PBE+D3 run on Zn2PI (R3m), sheet, 1 layer (remark: doubtful) finished: electron affinity = 3.29 eV
LDA run on manganese(II) chromite (I4₁md) finished: largest spin moment on one atom = 4.024 μB
HSE06@PBE run on rocksalt zinc monoxide (001) surface (Fm3̄m), 12.8 Å slab finished: computed smallest direct gap = 3.757 eV [measured: bulk ZnO (wurtzite, P63mc): band gap 3.2 eV]
PBE run on IrPtGe₂ (010) surface (Pmc2₁), 12.6 Å slab finished: density of states within about 0.2 eV of the Fermi level = 0.233 states/eV per atom
PBE run on ordered In₀.₂₅Ga₀.₅Al₀.₂₅P (Aem2) finished: formation energy = -0.42 eV per atom
SevenNet-l3i5 (machine-learned potential) run on SnGeSi (P3m1), neutral oxygen interstitial (Oᵢ), 24-atom supercell, elemental reference states finished: formation energy = -1.81 eV
LAK run on cobalt triphosphide (Im3̄), neutral cobalt vacancy defect (VCo), 32 atoms per supercell finished: density of states within about 0.4 eV of the Fermi level = 0.186 states/eV per atom
PBE run on PtPdZn2 (Cmcm) (remark: doubtful: it includes the strain energy of another functional's geometry) finished: formation energy = -0.54 eV per atom
PBE run on alpha-elemental iron (001) surface, 11.3 Å slab finished: density of states within about 0.2 eV of the Fermi level = 1.184 states/eV per atom, spin polarisation near the Fermi level = -10.01 %, largest spin moment on one atom = 2.951 μB
revTPSS run on Pb₃SSe₂ (001) surface (Immm), 19.2 Å slab finished: ionization potential = 4.49 eV
PBEsol run on Co3Pd4 (C2/m) finished: net magnetic moment = 0.99 μB per atom
PBEsol run on TiNbRu₄Al₂ (101̄0) surface (R3̄m), 6.2 Å slab finished: surface energy = 3.01 J/m²
PBE run on CdHg₂Se₃ (P3m1), neutral antisite mercury on the selenium sublattice (HgSe) (next to 4 Hg), 24-atom supercell, elemental reference states finished: formation energy = 1.46 eV
PBEsol run on AuAlSn2 (P-3m1) finished: density of states within about 0.2 eV of the Fermi level = 0.385 states/eV per atom
RPBE run on rutile tin(IV) oxide (110) surface, 10.1 Å slab finished: computed smallest direct gap = 0.912 eV [measured: SnO2 (P42/mnm): band gap 3.7 eV (n-type)]
PBE run on CaNi2O4 (I41/a) finished: computed band gap = 0.35 eV
PBEsol run on titanium monosilicide (010) surface (Cmmm), 16.5 Å slab finished: mean distance to the nearest neighbour = 2.620 Å, distance between the film's outermost nuclei = 14.51 Å, shortest distance between two atoms = 2.619 Å
r2SCAN run on LaY3Se4 (Pm-3m), Sr substituting for La, 1 in 4 finished: density of states within about 0.4 eV of the Fermi level = 0.501 states/eV per atom
PBE run on NbPS (001) surface (Immm), 6.0 Å slab finished: density of states within about 0.2 eV of the Fermi level = 0.473 states/eV per atom
WC run on ordered In₁.₅Ga₀.₅O₃ (R3), neutral indium vacancy defect (VIn) (site 2 of 3), 40-atom supercell, elemental reference states (remark: doubtful: it includes the strain energy of another functional's geometry) finished: formation energy = 8.65 eV
LDA run on ordered Mg₂Ge₀.₅Si₀.₅O₄ (P3m1) finished: computed widest gap near the Fermi level = 3.901 eV, computed gap between filled and empty levels = 3.901 eV
PBE run on β-tungsten diphosphide (100) surface, 9.5 Å slab finished: work function = 4.78 eV
r2SCAN+D3(BJ) run on ordered Ge₀.₅Si₀.₅C (112̄0) surface (R3m), H-capped slab of thickness 9.5 Å finished: electron affinity = 2.46 eV
PBEsol run on NbV₂Si₆ (001) surface (C222), 12.8 Å slab finished: mean distance to the nearest neighbour = 2.482 Å, distance between the film's outermost nuclei = 10.87 Å, shortest distance between two atoms = 2.424 Å